Computed values

compound & space group & theory & reflectance (λ = 450 nm) [%] & reflectance (λ = 550 nm) [%] & reflectance (λ = 633 nm) [%] & reflectance (λ = 650 nm) [%] \\
\hline
BaNi2Al5 & Immm & r2SCAN meta-GGA & 46 & 50 & 48 & 50 \\
orthorhombic YRhPd$_4$ & Cmmm & r2SCAN meta-GGA & 60 & 60 & 65 & 65 \\
orthorhombic La$_3$Pt$_4$Ge$_4$ & Immm & r2SCAN meta-GGA & 38 & 37 & 44 & 45 \\
monoclinic WRh$_2$Pt$_2$ & C2/m & r2SCAN meta-GGA & 68 & 68 & 66 & 67 \\